Calculated properties

When an O atom (in CHO2; bonded to C; accepting an H bond from O) of reacted HCOOH (split into CHO2 (on La) and H (on O)) on hydroxyl-covered hexagonal La2O3(0001) bearing 10.0 OH groups per square nanometer (adsorbate coverage of 0.83 per nm²) is calculated with HSE06 ΔSCF on r2SCAN+rVV10 geometries (remark: its lab check passed, but had no case like this; one of several forms of this termination; the surface is metastable, as it has a lower form; other products may be lower; a little less sure, as it converged slowly), the core-level O 1s binding energy (from the vacuum level of the adsorbate-free surface, calibrated to one measured line) is 535.08 eV.
We ran r2SCAN ΔSCF on r2SCAN+rVV10 geometries on a surface O atom (bonded to 2 Zr, and to Zr of the adsorbate; 0.1 Å above the adsorbate-free surface's top heavy atom) beside intact adsorbed Zr(NMe2)4 on pristine (-111) facet of m-ZrO2 (adsorbate coverage of 0.75 per nm²) (remark: its lab check passed, but had no case like this; at best metastable, as a reacted form is lower) and found that its core-level O 1s binding energy (from the vacuum level of the adsorbate-free surface, calibrated to one measured line) is 534.54 eV, its core-level O 1s binding-energy shift (relative to the substrate's own line) is -0.61 eV, its initial-state part of the O 1s shift (relative to the substrate's own line) is -0.61 eV and its final-state (screening) part of the O 1s shift (relative to the substrate's own line) is 0.00 eV.
We ran PBEsol ΔSCF on r2SCAN+rVV10 geometries on an O atom (in CO; bonded to C) of the adsorbed product of the step CoCp(CO)2 → Co(C5H5)(CO)* + CO* on uncovered (111) face of platinum (adsorbate coverage of 0.94 per nm²) (remark: its lab check passed, but had no case like this; not fully relaxed in its magnetic state; the product may have lower forms) and found that its core-level O 1s binding energy (from the Fermi level, calibrated to one measured line) is 531.11 eV.
When an O atom (bonded to C) of intact adsorbed CoCp(CO)2 on bare GaN(10-10) (coverage 1.01 per nm²) is calculated with HSE06 ΔSCF on r2SCAN+rVV10 geometries (remark: its lab check passed, but had no case like this), the core-level O 1s binding energy (from the vacuum level of the adsorbate-free surface, calibrated to one measured line) is 538.36 eV.
When an O atom (in C5H12CuNO; bonded to C and Cu; accepting an H bond from O) of the adsorbed product of the step O-H* + Cu(dmap)2 → O-Cu(dmap)* + Hdmap (dmap = 1-dimethylamino-2-propoxo) on (101)-oriented α-cristobalite SiO2 with a single-silanol surface concentration of 4.9 × 10¹⁴ cm⁻² (adsorbate coverage of 0.61 per nm²) is calculated with r2SCAN ΔSCF on r2SCAN+rVV10 geometries (remark: its lab check passed, but had no case like this; the product may have lower forms), the core-level O 1s binding energy (from the vacuum level of the adsorbate-free surface, calibrated to one measured line) is 537.05 eV, the core-level O 1s binding-energy shift (relative to the substrate's own line) is -0.92 eV, the initial-state part of the O 1s shift (relative to the substrate's own line) is -0.16 eV and the final-state (screening) part of the O 1s shift (relative to the substrate's own line) is -0.76 eV.
When a surface O atom (bonded to Al, and to W of the adsorbate; 0.7 Å above the adsorbate-free surface's top heavy atom) beside the adsorbed product of the step O-H* + WCl5 → O-WCl4* + HCl on α-Al2O3 (0001) (hydroxylated, bridging OH: 15.3 nm⁻²) (adsorbate coverage of 0.73 per nm²) is calculated with HSE06 ΔSCF on r2SCAN+rVV10 geometries (remark: its lab check passed, but had no case like this; the product may have lower forms), the core-level O 1s binding energy (from the vacuum level of the adsorbate-free surface, calibrated to one measured line) is 536.25 eV and the core-level O 1s binding-energy shift (relative to the substrate's own line) is 2.09 eV.
We ran HSE06 ΔSCF on r2SCAN+rVV10 geometries on a surface O atom (bonded to Zn, and to Si of the adsorbate; accepting 2 H bonds from O; 0.1 Å above the adsorbate-free surface's top heavy atom) beside the adsorbed product of the step O-H* + SiH2Cl2 → O-SiH2Cl* + HCl on hydroxylated wurtzite ZnO(10-10), with 3.0 terminal OH, 3.0 bridging OH and 3.0 H2O per nm² (coverage 0.75 per nm²) (remark: its lab check passed, but had no case like this; the product may have lower forms) and found that its core-level O 1s binding energy (from the vacuum level of the adsorbate-free surface, calibrated to one measured line) is 535.73 eV and its core-level O 1s binding-energy shift (relative to the substrate's own line) is 0.78 eV.
We ran r2SCAN ΔSCF on an O atom (bonded to 3 Hf at 2.01 to 2.22 Å; 2.5 Å from the defect's centre; 4.9 Å into the monoclinic HfO2(001) from the electrode's outer plane) at F on O's site (2.7 Å into the monoclinic HfO2(001) from the electrode's outer plane) in a stack of monoclinic HfO2(001) between Ti3AlC(001) electrodes (remark: atoms' shifts narrowly missed their lab check; one small model of the interface; atoms move off their sites; the stack's own moments are left out; the oxide's binding energies are probably too high) and found that its core-level O 1s binding energy (from the Fermi level, calibrated to one measured line) is 531.34 eV.
When an O atom (bonded to 3 Ta of the surface) of reacted acetic acid (split into C2H3O (on Ta), O (on Ta) and H (on Ta)) on bare θ-TaN(0001), ending in Ta (adsorbate coverage of 1.12 per nm²) is calculated with r2SCAN ΔSCF on r2SCAN+rVV10 geometries (remark: its lab check passed, but had no case like this; the surface is metastable, as it has a lower form; other products may be lower), the core-level O 1s binding energy (from the Fermi level, calibrated to one measured line) is 530.46 eV.
When a surface O atom (bonded to 2 Sn, and to Zn of the adsorbate; 0.7 Å below the adsorbate-free surface's top heavy atom; one of 2 alike) beside the adsorbed product of the step O-H* + O-ZnEt* → (O)2Zn* + C2H6 (earlier: ZnEt2 binds at O-H and loses Et as C2H6) on hydroxylated rutile SnO2(110) with terminal OH groups at 4.7 per nm² and bridging OH groups at 4.7 per nm² (adsorbate coverage of 0.78 per nm²) is calculated with HSE06 ΔSCF on r2SCAN+rVV10 geometries (remark: its lab check passed, but had no case like this; the product may have lower forms), the core-level O 1s binding energy (from the vacuum level of the adsorbate-free surface, calibrated to one measured line) is 535.47 eV and the core-level O 1s binding-energy shift (relative to the substrate's own line) is -0.57 eV.
We ran PBEsol ΔSCF on r2SCAN+rVV10 geometries on a surface O atom (bonded to 2 Hf; accepting an H bond from O; 0.7 Å below the adsorbate-free surface's top heavy atom) beside reacted O3 (split into HO2 (with H from the slab, on Hf) and H2NO (with NH2 from the slab, with no bond to the surface)) on aminated m-HfO2(001) with 3.8 bridging NH2/nm² and 3.8 bridging OH/nm² (adsorbate coverage of 0.95 per nm²) (remark: its lab check passed, but had no case like this; the surface is metastable, as it has a lower form; other products may be lower) and found that its core-level O 1s binding energy (from the vacuum level of the adsorbate-free surface, calibrated to one measured line) is 534.21 eV and its core-level O 1s binding-energy shift (relative to the substrate's own line) is -0.60 eV.
When an O atom (bonded to Si and Ge of the surface) of reacted RuO4 (split into O2Ru (on Ge and Si), O (on Ge and Si) and O (on Si)) on Si0.5Ge0.5(100)-(2×1) slab whose dimer atoms each carry one Cl (adsorbate coverage of 0.82 per nm²) is calculated with PBEsol ΔSCF on r2SCAN+rVV10 geometries (remark: its lab check passed, but had no case like this; one random arrangement of the alloy; other products may be lower), the core-level O 1s binding energy (from the vacuum level of the adsorbate-free surface, calibrated to one measured line) is 536.55 eV.
When a surface O atom (bonded to H and 2 Ti; 1.2 Å below the adsorbate-free surface's top heavy atom) beside intact adsorbed Hf(OMe)4 on hydroxylated (001) face of anatase-phase TiO2 bearing 4.7 terminal OH groups per square nanometer (adsorbate coverage of 0.78 per nm²) is calculated with HSE06 ΔSCF on r2SCAN+rVV10 geometries (remark: its lab check passed, but had no case like this; the real surface's full reconstruction is left out), the core-level O 1s binding energy (from the vacuum level of the adsorbate-free surface, calibrated to one measured line) is 536.92 eV and the core-level O 1s binding-energy shift (relative to the substrate's own line) is 1.17 eV.
We ran r2SCAN ΔSCF on r2SCAN+rVV10 geometries on an O atom (in C4H10O2Sb; bonded to C and Sb; one of 2 alike) of the adsorbed product of the step Si-H* + Sb(OEt)3 → Si-Sb(OEt)2* + EtOH on dimerized Si(100) (2×1) with a monolayer of H, one on each dimer atom (adsorbate coverage of 0.85 per nm²) (remark: its lab check passed, but had no case like this; the product may have lower forms; less sure, as electrons probably drifted into a level that the hole pulls down) and found that its core-level O 1s binding energy (from the vacuum level of the adsorbate-free surface, calibrated to one measured line) is 535.67 eV.
When an O atom (bonded to 1 Si at 1.62 Å and 1 Ru at 1.98 Å with an angle of 117°; 3.2 Å from the defect's centre; 1.9 Å into the amorphous SiO2 from the electrode's outer plane) at Si on Ru's site (in the electrode's outer plane) in a stack of Ru(0001)/a-SiO2/Ru(0001) stack with 1.1 extra O atoms per nm² is calculated with r2SCAN ΔSCF (remark: atoms' shifts narrowly missed their lab check; one small model of the interface; the oxide's binding energies are probably too high), the core-level O 1s binding energy (from the Fermi level, calibrated to one measured line) is 529.45 eV.
We ran PBEsol ΔSCF on r2SCAN+rVV10 geometries on a surface O atom (bonded to 3 Mo, and to Hf of the adsorbate; 0.1 Å above the adsorbate-free surface's top heavy atom; one of 2 alike) beside reacted Hf(NEtMe)4 (split into C9H24HfN3 (on Mo and O) and C3H8N (on Mo)) on Mo(110) surface with a 1/2 ML (2×1) oxygen overlayer in threefold sites (adsorbate coverage of 0.55 per nm²) (remark: its lab check passed, but had no case like this; other products may be lower) and found that its core-level O 1s binding energy (from the Fermi level, calibrated to one measured line) is 530.88 eV.
We ran HSE06 ΔSCF on r2SCAN+rVV10 geometries on a surface O atom (bonded to 3 In, and to Ga of the adsorbate; 0.4 Å below the adsorbate-free surface's top heavy atom) beside the adsorbed product of the step O-GaMe2* + H2O → O-GaMe(OH)* + CH4 (earlier: GaMe3 binds at O-H and loses Me as CH4) on hydroxylated bixbyite In2O3(111), with 3.4 bridging OH per nm² (coverage 0.56 per nm²) (remark: its lab check passed, but had no case like this; the product may have lower forms) and found that its core-level O 1s binding energy (from the vacuum level of the adsorbate-free surface, calibrated to one measured line) is 534.34 eV and its core-level O 1s binding-energy shift (relative to the substrate's own line) is 0.51 eV.
We ran r2SCAN ΔSCF on an O atom (bonded to 3 Al at 1.78 to 1.84 Å; 4.8 Å into the amorphous Al2O3 from the electrode's outer plane) in a stack of amorphous Al2O3 layer contacted on both sides by Pt(111) (remark: atoms' shifts narrowly missed their lab check; one small model of the interface; the oxide's binding energies are probably too high) and found that its core-level O 1s binding energy (from the Fermi level, calibrated to one measured line) is 530.79 eV.
We ran RPBE ΔSCF on r2SCAN+rVV10 geometries on an O atom (in C6O5W; bonded to C; one of 5 alike) of reacted W(CO)6 (split into C6O5W (on Al) and O (on Al)) on uncovered (111) face of aluminum (adsorbate coverage of 0.91 per nm²) (remark: its lab check passed, but had no case like this; other products may be lower) and found that its core-level O 1s binding energy (from the Fermi level, calibrated to one measured line) is 532.65 eV.
We ran PBEsol ΔSCF on r2SCAN+rVV10 geometries on an O atom (in C2H3O2; bonded to C, and to Al of the surface) of reacted acetic acid (split into C2H3O2 (on Al) and H (on O)) on AlN(0001) slab with a mixed top termination of 75% Al–OH and 25% Al–H2O (adsorbate coverage of 1.00 per nm²) (remark: its lab check passed, but had no case like this; the slab has an unscreened polarization field; the surface is metastable, as it has a lower form; the slab's own field lowers the top's lines by roughly 0.55 eV against the substrate's; other products may be lower) and found that its core-level O 1s binding energy (from the vacuum level of the adsorbate-free surface, calibrated to one measured line) is 537.29 eV.
When an O atom (in a molecule with no bond to the surface; bonded to C; accepting an H bond from N) of intact adsorbed tBuCOOH on β-Si3N4(0001) termination carrying 6.0 NH2 + 6.0 NH per nm² (adsorbate coverage of 0.67 per nm²) is calculated with HSE06 ΔSCF on r2SCAN+rVV10 geometries (remark: its lab check passed, but had no case like this), the core-level O 1s binding energy (from the vacuum level of the adsorbate-free surface, calibrated to one measured line) is 535.62 eV.
We ran PBEsol ΔSCF on r2SCAN+rVV10 geometries on an O atom (in CHO2; bonded to C, and to Ga of the surface; accepting an H bond from O) of reacted HCOOH (split into CHO2 (on Ga) and H (on O)) on OH-covered β-Ga2O3(010) (terminal hydroxyl density 5.8 nm⁻², bridging hydroxyl density 5.8 nm⁻²) (adsorbate coverage of 0.73 per nm²) (remark: its lab check passed, but had no case like this; other products may be lower) and found that its core-level O 1s binding energy (from the vacuum level of the adsorbate-free surface, calibrated to one measured line) is 537.21 eV and its core-level O 1s binding-energy shift (relative to the substrate's own line) is 1.44 eV.
When an O atom (bonded to 3 Al at 1.81 to 1.99 Å and 1 Ta at 2.19 Å; 2.0 Å into the amorphous Al2O3 from the electrode's outer plane) in a stack of TaN(001)/amorphous Al2O3/TaN(001) is calculated with PBEsol ΔSCF on r2SCAN geometries (remark: atoms' shifts narrowly missed their lab check; one small model of the interface; the stack has a lower, rebuilt form; the oxide's binding energies are probably too high), the core-level O 1s binding energy (from the Fermi level, calibrated to one measured line) is 532.31 eV.